Task: estimate the PBEsol with a finer k-mesh on r²SCAN+rVV10 geometries result for an MFM capacitor at 0 V (ferroelectric: Pca21 Hf0.5Zr0.5O2 (111), both electrodes: Pt (111)) (6 cation planes thick, ordered alloy, fcc Pt strained to fit the film, abrupt single-domain model, polarization counted from cubic fluorite, with 1/2 O added and 1/2 H added for each outermost cation at its top interface, at the top electrode) (remark: the same calculation in r2SCAN+rVV10 missed its lab check; an electrode reconstructed; includes any change in the interface's bonding).
Answer: change in electron Schottky barrier height on polarization reversal (P away from minus toward the electrode) 0.16 eV

Task: estimate the PBEsol with a finer k-mesh on r²SCAN+rVV10 geometries result for a shorted capacitor of polar (Pca21) Hf0.5Zr0.5O2 (001) on Ti-ended TiN(111) and under Au(111) (8 cation planes thick, ordered alloy, rock-salt TiN and fcc Au strained to fit the film, abrupt single-domain model, polarization counted from cubic fluorite, at the bottom electrode) (remark: the same calculation in r2SCAN+rVV10 missed its lab check; an electrode reconstructed; includes any change in the interface's bonding).
Answer: change in electron Schottky barrier height on polarization reversal (P away from minus toward the electrode) 0.79 eV

Task: estimate the r²SCAN+rVV10 result for a short-circuited Rh(001)/PbZr0.5Ti0.5O3(001)/Rh(001) capacitor with a tetragonal P4mm film (17 cation planes thick, ending in PbO, ordered alloy, fcc Rh strained to fit the film, single domain) (remark: this method missed its lab check; the electrode is strained by up to 6.0%; an interface reacted; includes any change in the interface's bonding).
Answer: change in electron Schottky barrier height on polarization reversal (P away from minus toward the electrode) -0.08 eV and effective screening length of the electrodes -0.004 Å

Q: What does PBEsol on r²SCAN+rVV10 geometries give for the Mo(110)/w-Al0.67Sc0.33N(0001)/Mo(110) capacitor in short circuit (8 cation planes thick, ordered alloy with zigzag chains of the rarer cation, bcc Mo strained to fit the film, single domain, with Si in place of all the outermost cations at its top interface, at the top electrode) (remark: the same calculation in r2SCAN+rVV10 missed its lab check; an interface reacted; includes any change in the interface's bonding)?
A: The change in electron Schottky barrier height on polarization reversal (P away from minus toward the electrode) is -1.16 eV.

Q: What does spin-polarized r²SCAN+rVV10 on geometries relaxed without spin give for an MFM capacitor at 0 V (ferroelectric: Pca21 Hf0.5Zr0.5O2 (111), both electrodes: Rh (111)) (6 cation planes thick, ordered alloy, fcc Rh strained to fit the film, abrupt single-domain model, polarization counted from cubic fluorite, with 1 O added for each outermost cation at its top interface, at the top electrode) (remark: the same calculation in r2SCAN+rVV10 missed its lab check; includes any change in the interface's bonding)?
A: The change in electron Schottky barrier height on polarization reversal (P away from minus toward the electrode) is -0.13 eV.

Q: What does r²SCAN+rVV10 give for a ferroelectric Pca2_1 Hf0.5Zr0.5O2(001) film sandwiched between W(110) electrodes under short-circuit conditions (8 cation planes thick, ordered alloy, bcc W strained to fit the film, abrupt single-domain model, polarization counted from cubic fluorite, with 1/2 O added and 1/2 H added for each outermost cation at its top interface, at the top electrode) (remark: this method missed its lab check; includes any change in the interface's bonding)?
A: The change in electron Schottky barrier height on polarization reversal (P away from minus toward the electrode) is -0.06 eV and the effective screening length of the electrodes is -0.005 Å.

Task: estimate the PBEsol with a finer k-mesh on r²SCAN+rVV10 geometries result for a shorted capacitor of polar (Pca21) Hf0.5Zr0.5O2 (001) between O-ended RuO2(100) electrodes (8 cation planes thick, ordered alloy, rutile RuO2 strained to fit the film, abrupt single-domain model, polarization counted from cubic fluorite, with 1 O added for each outermost cation at its top interface, at the top electrode) (remark: the same calculation in r2SCAN+rVV10 missed its lab check; carriers spilled into the film in r2SCAN+rVV10, so barriers and fields reflect a pinned band edge, not the interface; sensitive to spin; includes any change in the interface's bonding).
Answer: change in electron Schottky barrier height on polarization reversal (P away from minus toward the electrode) -1.17 eV

Q: What does RPBE on r²SCAN+rVV10 geometries give for a ferroelectric Pca2_1 Hf0.5Zr0.5O2(111) film sandwiched between Ru(0001) electrodes under short-circuit conditions (6 cation planes thick, ordered alloy, hcp Ru strained to fit the film, abrupt single-domain model, polarization counted from cubic fluorite, with Al in place of the metal of the electrode's first plane at its top interface, at the bottom electrode) (remark: the same calculation in r2SCAN+rVV10 missed its lab check; includes any change in the interface's bonding)?
A: The change in electron Schottky barrier height on polarization reversal (P away from minus toward the electrode) is -0.28 eV.